crystal  case  theory  remark  final-state Bader charge of Ti, including the core-hole charge [e]  screening electrons gained by the adsorbate with the core hole (Bader count, which overstates charge transfer)
a-Al2O3 with OH coverage of 7.2 nm⁻²  Ti atom (bonded to 4 F, and to 3 O of the surface) of intact adsorbed TiF4, 0.90 nm⁻² coverage  r2SCAN on r2SCAN+rVV10 geometries  one small patch, and a learned potential made the glass; the surface is metastable, as it has a lower form; partly dissociated, with a bond stretched by over 18%; a bond of the surface opens; less sure, as electrons probably drifted into a level that the hole pulls down  2.23  0.56